formula & space group & system & theory & theoretical band gap [eV] \\
\hline
Bi₂PrZn₃ & No. 164 & biaxially strained by +1.2% in the (0001) plane & DFT-HSE06 & 0.00 \\